DFT results

## bare (001) surface of the monoclinic polymorph of HfO2, ordered monolayer of the amine C6H7N (R-NH2 → RNH2*, R = phenyl), Γ = 3.79 molecules nm⁻², 2/cell
optB88-vdW on rev-vdW-DF2 geometries results
remark: this kind of calculation missed its lab check; such changes were mostly too negative
work function shift relative to the uncoated surface, from the vacuum potential step in the absence of band bending: -1.82 eV

## clean anatase TiO2(101) surface, ordered monolayer of the thiol C12H26S (R-SH → RS* + H*, R = dodecyl, H* on a surface anion), Γ = 2.58 molecules nm⁻², 1/cell
BEEF-vdW on rev-vdW-DF2 geometries results
remark: this kind of calculation missed its lab check; such changes were mostly too negative; protons moved, so the layer isn't quite the equation's product
work function shift relative to the uncoated surface, from the vacuum potential step in the absence of band bending: -1.24 eV

## clean copper (111) surface, ordered monolayer of the sulfonic acid C12H26O3S (R-SO3H → RSO3* + ½ H2, R = dodecyl), Γ = 4.55 molecules nm⁻², 1/cell
rev-vdW-DF2 results
remark: this kind of calculation missed its lab check; such changes were mostly too negative
work function change upon coating: -1.45 eV

## pristine (0001) face of the α polymorph of Al2O3, ordered monolayer of the sulfonic acid C10H5F17O3S (R-SO3H → RSO3* + H*, R = 1H,1H,2H,2H-perfluorodecyl, H* on a surface anion), Γ = 2.04 molecules nm⁻², 2/cell
BEEF-vdW on rev-vdW-DF2 geometries results
remark: this kind of calculation missed its lab check; such changes were mostly too negative; a surface atom has sunk, which raises the work function, and another form may be as low
work function shift relative to the uncoated surface, from the vacuum potential step in the absence of band bending: 0.79 eV

## clean molybdenum (110) surface, ordered monolayer of the thiol C11H24OS (R-SH → RS* + ½ H2, R = 11-hydroxyundecyl), Γ = 4.09 molecules nm⁻², 2/cell
optB88-vdW on rev-vdW-DF2 geometries results
remark: this kind of calculation missed its lab check; such changes were mostly too negative; noisy by about 0.05 eV
work function change upon coating: -3.05 eV

## bare Ag(111), ordered monolayer of the phosphonic acid C10H6F17O3P (R-PO(OH)2 → RPO3H* + ½ H2, R = 1H,1H,2H,2H-perfluorodecyl), 2.78 molecules per nm², 1 per cell
rev-vdW-DF2 results
remark: this kind of calculation missed its lab check; such changes were mostly too negative
work function change upon coating: 0.92 eV

## clean tungsten (110) surface, ordered monolayer of the phosphonic acid C4H11O3P (R-PO(OH)2 → RPO3H* + ½ H2, R = butyl), Γ = 4.72 molecules nm⁻², 1/cell
r²SCAN+rVV10 on rev-vdW-DF2 geometries results
remark: this kind of calculation missed its lab check; such changes were mostly too negative
work function change upon coating: -3.26 eV

## low-cristobalite SiO2(101) with single (non-geminal) silanols at an areal density of 4.9 nm⁻², ordered monolayer of the silanetriol C12H25F3O3Si (O-H* + R-Si(OH)3 → O-Si(OH)2R* + H2O, R = 12,12,12-trifluorododecyl), Γ = 2.45 molecules nm⁻², 1/cell
rev-vdW-DF2 results
remark: this kind of calculation missed its lab check; such changes were mostly too negative; the silanes aren't cross-linked
work function shift relative to the uncoated surface, from the vacuum potential step in the absence of band bending: 0.36 eV

## pristine TiN(100), ordered monolayer of the phosphonic acid C12H27O3P (R-PO(OH)2 → RPO3* + H2, R = dodecyl), Γ = 3.2 molecules nm⁻², 2/cell
BEEF-vdW on rev-vdW-DF2 geometries results
remark: this kind of calculation missed its lab check; such changes were mostly too negative
work function change upon coating: 0.88 eV

## bare (001) surface of the monoclinic polymorph of WO3, ordered monolayer of the thiol C4H10S (R-SH → RS* + H*, R = butyl, H* on a surface anion), Γ = 1.84 molecules nm⁻², 1/cell
r²SCAN+rVV10 on rev-vdW-DF2 geometries results
remark: this kind of calculation missed its lab check; such changes were mostly too negative; protons moved, so the layer isn't quite the equation's product
work function shift relative to the uncoated surface, from the vacuum potential step in the absence of band bending: -1.35 eV

## clean ruthenium (0001) surface, ordered monolayer of the carboxylic acid C12H24O2 (R-COOH → RCOO* + ½ H2, R = undecyl), Γ = 3.97 molecules nm⁻², 1/cell
BEEF-vdW on rev-vdW-DF2 geometries results
remark: this kind of calculation missed its lab check; such changes were mostly too negative
work function change upon coating: -1.34 eV

## clean cobalt (0001) surface, ordered monolayer of the thiol C2H6S (R-SH → RS* + ½ H2, R = ethyl), Γ = 3.81 molecules nm⁻², 1/cell
optB88-vdW on rev-vdW-DF2 geometries results
remark: this kind of calculation missed its lab check; such changes were mostly too negative; noisy by about 0.05 eV
work function change upon coating: -1.82 eV

## bare (-111) surface of the monoclinic polymorph of ZrO2, ordered monolayer of the phosphonic acid C8H19O3P (R-PO(OH)2 → RPO3H* + H*, R = octyl, H* on a surface anion), Γ = 2.25 molecules nm⁻², 1/cell
optB88-vdW on rev-vdW-DF2 geometries results
remark: this kind of calculation missed its lab check; such changes were mostly too negative; protons moved, so the layer isn't quite the equation's product
work function shift relative to the uncoated surface, from the vacuum potential step in the absence of band bending: -1.09 eV